Calculated properties

Calculations on (cyclopentadienyl)tris(dimethylamido)hafnium adsorbed on a full inhibitor layer of butyltrihydroxysilane (bound by Si(nBu)(OH)3 → SiC4H11O3* + ½ H2; 5.4 per nm²), less one molecule per cell, on bare Cu(111) (1.48 nm² cell) with r2SCAN+rVV10 (remark: not checked against measurements; the reference layer relaxed to a lower form) yield an E_ads of the molecule (negative = bound) of -0.58 eV.
With optB88-vdW//r2SCAN+rVV10, we obtain for the reaction Ru(EtCp)2 → C14H17Ru* + H* (by C-H scission, on the surface's metal atoms; Ru(EtCp)2 = bis(ethylcyclopentadienyl)ruthenium) on W(110) with a (2×1) array of threefold-coordinated O adatoms at a coverage of 0.5 ML (A = 1.13 nm² per cell) (remark: r2SCAN+rVV10 missed its lab check on barriers) an activation barrier from the adsorbed state of 0.67 eV and a transition-state level, with the zero of energy at the separated reactants of -0.40 eV.